Calculated properties

La$_3$Bi$_2$Se(10-10) slab (space group P-3m1, No. 164), 11.7 Å thick film / HSE03 / near-Fermi-level density of states (DOS, window half-width ≈ 0.2 eV): 0.565 states/eV per atom
hexagonal YSi$_2$, Ag atom occupying an Y lattice site, 1/8 substitution / DFT (LDA) / near-Fermi-level density of states (DOS, window half-width ≈ 0.4 eV): 0.484 states/eV per atom
FeGe$_2$ (space group I4/mcm, No. 140), Pd atom occupying a Ge lattice site, 1/16 substitution / DFT (LDA) (remark: doubtful: it includes the strain energy of another functional's geometry) / substitution energy E$_{sub}$: 0.44 eV
Zr$_2$TaGe$_6$ (space group C222, No. 21) / MS-B86bl (remark: doubtful: it includes the strain energy of another functional's geometry) / mixing enthalpy with respect to P6222 ZrGe$_2$ and P6222 TaGe$_2$: -8.740 meV atom⁻¹
rock-salt UAs(001) slab, 17.1 Å thick film / MVS / magnetization M: 1.39 μB/atom
NbZnGa(100) slab (space group P4/nmm, No. 129), 5.5 Å thick film / DFT-PBEsol / specific surface energy: 2.11 J/m^2
In$_6$GaP$_7$ (space group P1, No. 1), Se atom occupying a P lattice site (site 2 of 4), 1/14 substitution / DFT-PBEsol (remark: doubtful) / substitution energy E$_{sub}$: 0.17 eV
ordered Ga$_{0.75}$Al$_{0.25}$P$_{0.25}$As$_{0.75}$ (space group Pmm2, No. 25), Hg atom occupying an Al lattice site, 1/4 substitution / DFT-PBEsol (remark: doubtful) / substitution energy E$_{sub}$: 1.70 eV